Computed values

compound	space group	functional	volume [Å^3/atom]
NaLu3Ni2Ge6	P6/mmm	r²SCAN	19